{"formula": "4H-SiC", "case": "O-for-C substitution, 4H, hex. C site, net charge +1, 1 unpaired spin, excl. free-carrier scattering, orientation avg.", "xc": "r2SCAN + T-matrix and Boltzmann transport", "remark": "this method missed its lab check on dopants that give free carriers; the defect's scattering is probably a little low; leaves out scattering by the defect's spin or reorientation", "lattice thermal conductivity at 300 K (1e17 defects/cm³) [W/(m K)]": 428, "lattice thermal conductivity at 300 K (1e18 defects/cm³) [W/(m K)]": 419, "lattice thermal conductivity at 300 K (1e19 defects/cm³) [W/(m K)]": 361, "lattice thermal conductivity at 300 K (1e20 defects/cm³) [W/(m K)]": 210}